First-principles data

Within HSE06, Fe on Si's site near the interface of pseudomorphic Si0.75Ge0.25 on Si(001) (2.1 Å into the Si0.75Ge0.25 from interface 1, site bonded to 4 Si) (remark: one site in one model; one charge is only metastable) is found to have a vertical level above valence band of Si0.75Ge0.25 (charge +1 to 0) of -0.09 eV, a relaxation energy after the vertical transition (charge +1 to 0) of 0.02 eV and a mass-weighted displacement ΔQ between the charge states (+1/0) of 1.7 amu^½ Å.